Task: estimate the r2SCAN result for an In atom (bonded to 4 O; 3.67 Å from the defect) at an O vacancy (charge +2; the missing O was bonded to 1 In and 2 Ga; nearest metals Ga at 1.9 Å, Ga at 2.0 Å, In at 2.4 Å, Ga at 3.3 Å and Ga at 3.5 Å) in a-InGaZnO4 (low density, 4.75 g/cc) (remark: such values missed their lab check, which had only other elements; a learned potential made the glass; the sign means little, as η is near 1).
Answer: ¹¹⁵In quadrupolar coupling constant C_Q 358 MHz and quadrupole asymmetry parameter η 0.90

Q: What does HSE06 on r2SCAN geometries give for an In atom (bonded to 5 O; 3.92 Å from the defect) at an O vacancy holding two H (charge 0; as two H on metals; the missing O was bonded to 2 In and 2 Ga; nearest metals Ga at 2.1 Å, In at 2.1 Å, Ga at 2.2 Å, In at 2.5 Å and Ga at 3.3 Å) in amorphous In-Ga oxide (In:Ga = 3:1) (remark: such values missed their lab check, which had only other elements; a learned potential made the glass)?
A: The ¹¹⁵In quadrupolar coupling constant C_Q is -317 MHz.

Q: What does HSE06 on r2SCAN geometries give for an In atom (bonded to 6 O; 3.10 Å from the defect) at interstitial H (charge +1; as a hydroxyl; nearest metals In at 2.5 Å, In at 2.6 Å, In at 2.8 Å, Ga at 3.1 Å and In at 3.1 Å) in amorphous 4:1:1 indium-gallium-zinc oxide (remark: such values missed their lab check, which had only other elements; a learned potential made the glass)?
A: The ¹¹⁵In quadrupolar coupling constant C_Q is -147 MHz.

Q: What does LAK on r2SCAN geometries give for an In atom (bonded to 4 O and 1 H; to 5 O without the defect; 2.17 Å from the defect) at an O vacancy holding one H (charge +1; as H on metal; the missing O was bonded to 3 In and 1 Zn; nearest metals Zn at 1.9 Å, In at 2.2 Å, In at 2.4 Å, In at 2.6 Å and In at 3.5 Å) in amorphous 2:1:1 indium-gallium-zinc oxide (remark: such values missed their lab check, which had only other elements; a learned potential made the glass)?
A: The ¹¹⁵In quadrupolar coupling constant C_Q is 396 MHz.